Calculated properties

According to r2SCAN+rVV10 on r2SCAN geometries, Cd_i in amorphous SiO₂ (charge state +1, EF at midgap, averaged over the lowest-energy site of each cell) (remark: not checked against measurements; a learned potential made the glass) has a solution energy with respect to elemental bulk Cd of 1.57 eV and an E_sol (ref. free Cd atom) of 0.24 eV.

At the optB86b-vdW on r2SCAN geometries level, a platinum-for-tungsten substitution in WSi₂ (I4/mmm) (remark: not checked against measurements; may not be converged with the cell's size) shows a solution energy of Pt relative to bulk Pt and bulk W of 1.85 eV.

According to optB86b-vdW on r2SCAN geometries, W on Zr's site in ZrB2 (P6/mmm) (remark: not checked against measurements; may not be converged with the cell's size) has a solution energy of W relative to bulk W and bulk Zr of 2.73 eV.

At the optB86b-vdW on r2SCAN geometries level, a manganese-for-nickel substitution in NiAl (Pm-3m) (remark: not checked against measurements) shows a solution energy of Mn relative to bulk Mn and bulk Ni of 1.25 eV.

According to PBEsol on r2SCAN geometries, Ru_i in amorphous Ni₆₀Nb₄₀ (initial guess: largest voids, structure relaxed, mean across sites) (remark: not checked against measurements; a learned potential made the glass) has a solution energy with respect to elemental bulk Ru of 0.15 eV and a solution energy at the transition state of the lowest-barrier hop (bulk Ru reference) of 1.58 eV.

At the PBEsol on r2SCAN geometries level, one In interstitial in hydrogenated amorphous silicon carbide, a-SiC:H, at 42% H (defect charge 0, energetically preferred site of each cell, arithmetic mean over cells) (remark: not checked against measurements; the glass is a bond-switching model) shows a solution energy with respect to elemental bulk In of 2.03 eV and an E_sol (ref. free In atom) of -0.69 eV.

According to PBEsol on r2SCAN geometries, a ruthenium-for-nitrogen substitution in WN (Pm-3m) (chemical-potential range limited by precipitation of the pure elements or by vacancies forming spontaneously, without other compounds as competing phases) (remark: not checked against measurements) has an E_sol(Ru), W-rich, μ_Ru = E_bulk(Ru) of 1.75 eV and an E_sol(Ru), N-rich, μ_Ru = E_bulk(Ru) of 2.84 eV.

According to PBEsol on r2SCAN geometries, Cu_i in amorphous Pd₈₀Si₂₀ (initial guess: largest voids, structure relaxed, mean across sites) (remark: not checked against measurements; a learned potential made the glass) has a solution energy with respect to elemental bulk Cu of 0.31 eV.